Calculated properties

At the r2SCAN+D3(BJ)+SOC level, a Zn atom occupying an Al lattice site (13-fold site) in IrAl2 in P31m (sublattice concentration 1/36) shows a density of states within about 0.4 eV of the Fermi energy of 0.246 states/eV per atom.
According to DFT (r2SCAN), Pb substituting for Al (next to 4 P) in Al4NP3 in Amm2 (1 in 24) has a cell parameter a of 3.691 Å, a unit-cell edge length b of 7.423 Å, a unit cell dimension c of 10.40 Å, an average distance from the dopant site to its 4 nearest neighbors of 2.493 Å and a volume change per atom of 1.214 %.
At the PBEsol+DMFT level, Ti substituting for Cu in chalcopyrite CuInS2 in I-42d (10% Ti) shows a largest persistent d-electron local moment in the paramagnet of 1.842 μ_B and a highest instantaneous on-site magnetic moment of the d electrons of 2.080 μ_B.
According to vdW-DF-cx, the (001) surface of Al2VO5 in Cmcm (thickness t = 14.3 Å) has a workfunction of 5.09 eV.
At the DFT (LDA) level, a Ga atom occupying an In lattice site (site 2 of 6) in In6Se5S in P3m1 (sublattice concentration 1/18) shows a computed largest Eg near the Fermi energy of 0.201 eV and a computed gap between the highest occupied and lowest unoccupied levels of 0.201 eV.
According to DFT (LDA), an Al atom occupying a Fe lattice site (site 6 of 6) in Fe11Co in P-6m2 (9.09% Al-doped) has a density of states within about 0.4 eV of the Fermi energy of 1.568 states/eV per atom, a spin polarization near the Fermi level of -23.98 %, a total spin moment per cell of 25 μ_B and a largest local spin magnetic moment μ_spin of 2.451 μ_B.
At the HISS level, an atomically thin sheet of V2Pt3Se5Te5 in Cm (2-layer) shows a largest local spin magnetic moment μ_spin of 1.517 μ_B.
According to DFT (LDA), Zr2Fe2Cu in C2/c has a density of states within about 0.4 eV of the Fermi energy of 1.134 states/eV per atom.
At the DFT (r2SCAN) level, a Zr atom occupying a Ta lattice site in TaMoAs4 in Cm (sublattice concentration 1/6) shows a cell parameter a of 9.255 Å, a unit-cell edge length b of 3.394 Å, a unit cell dimension c of 7.764 Å, an average distance from the dopant site to its 11 nearest neighbors of 2.890 Å and a volume change per atom of 0.889 %.
At the rVV10 level, a Nb atom occupying a Mo lattice site in ordered W0.5Mo0.5S0.5Se1.5 in P-6m2 (sublattice concentration 1/6) (remark: doubtful) shows a total spin moment per cell of 0.198 μ_B and a largest local spin magnetic moment μ_spin of 0.048 μ_B.
At the DFT (r2SCAN) level, a Li atom occupying a Cu lattice site (site 2 of 3) in Pd4NiCu3 in P4/mmm (sublattice concentration 1/12) shows a substitutional energy of -0.67 eV.
According to hybrid DFT (HSE06), Ru4Rh in P-3m1 has a density of states within about 0.4 eV of the Fermi energy of 0.719 states/eV per atom.